Calculations on orthorhombic Cd2BeS2Se (space group #44) with DFT-LDA yield an electron effective mass of 0.15 m_e. Calculations on Be2Cd3S4Te (space group R3m) with DFT (r2SCAN) yield an electron effective mass of 0.22 m_e. With hybrid DFT (HSE06), we obtain for trigonal InAl6BN8 (space group #156) an electron effective mass of 0.62 m_e. Calculations on Bi2LaInO6 (space group R3) with r2SCAN+rVV10 yield an electron effective mass of 0.85 m_e. Calculations on chalcopyrite CuGaTe2 (space group #122) (uniaxial strain ∥ [100]: -1.5%) with hybrid DFT (HSE06) yield an electron effective mass of 0.10 m_e. With DFT (PBEsol), we obtain for Sr2YO3F (space group P4/nmm) an electron effective mass of 0.44 m_e. Calculations on ilmenite-type ZnGeO3 (space group #148) (+1.5% shear deformation between [1-100] and [0001]) with DFT (PBEsol) yield an electron effective mass of 0.23 m_e. With OFR2, we obtain for Mo3S4Se2 (space group Cm) (remark: doubtful) an electron effective mass of 0.65 m_e. With GLLB-SC, we obtain for BeSe (space group P63/mmc) (at 6 GPa) an electron effective mass of 0.40 m_e. With r2SCAN+D3(BJ), we obtain for monoclinic C5FeO5 (space group #15) an electron effective mass of 3.87 m_e. Calculations on Ag2CdGeS3Te (space group Pc) with DFT (PBEsol) yield an electron effective mass of 0.11 m_e. Calculations on Cs3NaAu2Sb2 (space group Pm) with hybrid DFT (HSE06) yield an electron effective mass of 0.43 m_e. With TASK, we obtain for tetragonal Cs2CuAuCl2Br4 (space group #139) an electron effective mass of 0.41 m_e. With DFT (PBEsol), we obtain for monoclinic Ga2Al3BAs6 (space group #8) (-1.2% isotropic strain within the (010) plane) an electron effective mass of 0.27 m_e. With SCAN, we obtain for tetragonal CuAlTiSe4 (space group #82) an electron effective mass of 1.21 m_e. Calculations on trigonal Cs2LiMnH6 (space group #164) with r2SCAN+rVV10 yield an electron effective mass of 1.62 m_e. With DFT (r2SCAN), we obtain for Cs3AuGe4 (space group Pmmn) (-0.5% uniaxial strain along [010]) an electron effective mass of 0.69 m_e. Calculations on trigonal CsGeO6Cl (space group #149) (uniaxial strain ∥ [11-20]: -0.8%) with DFT (PBEsol) yield an electron effective mass of 0.72 m_e. Calculations on Ga5Al3Te3Se5 (space group P3m1) with rev-vdW-DF2 yield an electron effective mass of 0.12 m_e. Calculations on Ba4AgAuO6 (space group Cmcm) (at 10 GPa) with DFT (r2SCAN) yield an electron effective mass of 1.14 m_e. Calculations on trigonal PbCd2SeTe2 (space group #156) (at 1 GPa) with DFT (PBEsol) (remark: doubtful) yield an electron effective mass of 0.19 m_e. With WC, we obtain for monoclinic SnBi4S7 (space group #8) (uniaxial strain ∥ [100]: -3%) an electron effective mass of 0.22 m_e. Calculations on tetragonal zircon BiVO4 with LAK yield an electron effective mass of 1.45 m_e. With OFR2, we obtain for Rb2CaSe2O8 (space group R-3m) an electron effective mass of 0.51 m_e.